{"compound": "GaInPtCa", "space_group": "Cmc21", "method": "r2SCAN", "states at the Fermi level [per eV per atom]": 0.40}
{"compound": "Rh2CrO6", "space_group": "P42/mnm", "method": "r2SCAN", "states at the Fermi level [per eV per atom]": 0.24}
{"compound": "Au4Sc3Ge2Si2", "space_group": "Immm", "method": "r2SCAN", "states at the Fermi level [per eV per atom]": 0.21}
{"compound": "La6Cu6O17", "space_group": "P312", "method": "r2SCAN", "states at the Fermi level [per eV per atom]": 0.14}